DFT results

## BN in F-43m, Sb on B's site, charge +2, no free-carrier scattering
HSE06 (partly with r2SCAN force constants) + T-matrix and Boltzmann transport results
remark: the same calculation in r2SCAN missed its lab check on dopants that give free carriers; the defect's scattering is probably a little low; from a small supercell, whose images affect the defect strongly
lattice thermal conductivity at 300 K (1e17 defects/cm³): 897 W/(m K)
lattice thermal conductivity at 300 K (1e18 defects/cm³): 853 W/(m K)
lattice thermal conductivity at 300 K (1e19 defects/cm³): 682 W/(m K)
lattice thermal conductivity at 300 K (1e20 defects/cm³): 318 W/(m K)
lattice thermal conductivity at 300 K (1e21 defects/cm³): 81.1 W/(m K)

## indium monophosphide (InP), substitutional Si on the In site, defects of charge +1 at 1 × 10²⁰ cm⁻³, no scattering by free electrons or holes
PBEsol (partly with r2SCAN force constants) + T-matrix and Boltzmann transport results
remark: the same calculation in r2SCAN missed its lab check on dopants that give free carriers
lattice thermal conductivity at 300 K (with only the defect's mass change): 30.4 W/(m K)